Hf2SnS4TeSe (Cm) | rVV10 | density of states within about 0.4 eV of the Fermi level 0.218 states/eV per atom | highest zone-centre vibration of the computed cell 303.9 cm⁻¹ | energy of mixing from Hf2SnS4Se2 and Hf2SnS4Te2 in the Cm structure -8.486 meV/atom
B33 NiTi (Cmcm, orthorhombic), -1.5% biaxial strain in (001), no Poisson relaxation | HSEsol (remark: without LO-TO splitting) | highest zone-center phonon frequency 287 cm⁻¹
Al3GaP2As2 (Amm2, orthorhombic) | PBEsol | volume 21.6 Å³ per atom
ScIn3O6 (R3, rhombohedral) | PBEsol (remark: doubtful) | hole mass (harmonic mean over directions) 1.990 m_e
Mo3N (P-6m2, hexagonal) | r²SCAN+SOC | density of states within about 0.2 eV of the Fermi level 1.120 states/eV per atom | mean Fermi velocity 2.822 10⁵ m/s
LaY2LuO6 (P3m1) | MACE-MPA-0 (machine-learned potential) | elastic constant C11 208.6 GPa | elastic constant C12 142.0 GPa | elastic constant C13 94.78 GPa | elastic constant C33 161.0 GPa | elastic constant C44 73.15 GPa
ordered V3Al0.5Ga0.5 (Pm-3, cubic) | HSE06 | density of states within about 0.2 eV of the Fermi level 1.253 states/eV per atom
Nb4VN5 (Amm2, orthorhombic) | r2SCAN | formation energy -1.30 eV per atom
Hf2Sn3S10 (P-3m1, trigonal) | r²SCAN+D3(BJ) | lowest optical phonon at the zone centre (negative if imaginary) 13.56 cm⁻¹
SrMg5Bi4 (P-3m1) | r2SCAN | volume 29.9 Å³ per atom
TaIr (P4/mmm, tetragonal), +1% uniaxial strain parallel to [100] | r2SCAN | lattice constant c 3.831 Å | density 19.47 g/cm³ | mean distance to the nearest neighbour 2.797 Å | shortest distance from Ta to its first shell of neighbours 2.797 Å | longest distance from Ta to its first shell of neighbours 2.900 Å | mean transverse strain -0.267 %
ordered Ga0.4Al0.6As (Cm, monoclinic), -2.4% strain along the [100] axis, no transverse cell relaxation | HSE06 | calculated band gap 1.88 eV
TaNb2MoCo2 (Fmm2, orthorhombic) | r²SCAN+rVV10 | formation energy -0.09 eV per atom
Sr2CdCu (R3m, rhombohedral) | PBEsol | formation energy -0.11 eV per atom
SrAlSi (Cmcm, orthorhombic) | HSE06 (remark: doubtful: it includes the strain energy of another functional's geometry) | formation energy -0.25 eV per atom
ScPbIO6 (P312, trigonal) | PBEsol (remark: without LO-TO splitting) | highest zone-center phonon frequency 657 cm⁻¹